Calculated properties

[r2SCAN+rVV10] La8PTe4S3 in R-3m, neutral La vacancy, site 6c at 0 0 0.26, La-rich: defect formation energy = 2.59 eV
[DFT-r2SCAN] clinopyroxene ZnSiO3 in C2/c, neutral Zn vacancy, site 4e at 0 0.77 0.25, Zn-rich: defect formation energy = 6.68 eV
[DFT-r2SCAN] BaZn3(BO3)2F2 in P-3, neutral fluorine monovacancy, fluorine chemical potential at its upper limit: defect formation energy = 5.80 eV
[r2SCAN+rVV10] monoclinic GaTe, neutral tellurium monovacancy, under Te-rich conditions, 4i site with fractional coordinates 0.34, 0, 0.32: defect formation energy = 2.59 eV
[DFT-r2SCAN] tetragonal Fe2B, neutral iron monovacancy, iron chemical potential at its upper limit: defect formation energy = 2.13 eV
[DFT-r2SCAN] Mg2SnSiN4 in I-42m, neutral tin monovacancy, tin chemical potential at its upper limit: defect formation energy = 6.67 eV
[r2SCAN+rVV10] C20H24CuN18O8 in P-1, neutral oxygen monovacancy, under O-rich conditions, 2i site with fractional coordinates 0.23, 0.55, 0.92: defect formation energy = 1.48 eV
[r2SCAN+U] 15R-BaMnO3, neutral manganese monovacancy, 6c site (0, 0, 0.36), under Mn-rich conditions: defect formation energy = 8.52 eV
[r2SCAN+rVV10] telluronevskite (Bi3TeSe2) in P-3m1, neutral Te vacancy, Te-rich: defect formation energy = 2.03 eV
[DFT-r2SCAN] Ti4C3O in Cmmm, neutral oxygen monovacancy, oxygen chemical potential at its upper limit: defect formation energy = 5.17 eV
[DFT-r2SCAN] LaCuOTe in P4/nmm, neutral Te vacancy, Te-rich: defect formation energy = 2.45 eV
[DFT-r2SCAN] SrSbF5 in Pbcm, neutral F vacancy, site 4d at 0.08 0.21 0.25, F-rich: defect formation energy = 5.13 eV
[DFT-r2SCAN] orthorhombic Y3Ge5, neutral yttrium monovacancy, 16b site (0.01, 0.17, 0.51), under Y-rich conditions: defect formation energy = 3.58 eV
[DFT-r2SCAN] YCdInS4 in Imma, neutral Y vacancy, Y-rich: defect formation energy = 8.94 eV
[r2SCAN+U] CaCrF5 in C2/c, neutral F vacancy, site 8f at 0.23 0.02 0.62, F-rich: defect formation energy = 5.13 eV
[DFT-r2SCAN] Ni21Zn2B20 in I4/mmm, neutral nickel monovacancy, Ni-rich chemical potentials, position 8j, (x, y, z) = (0.24, 0.5, 0): defect formation energy = 0.80 eV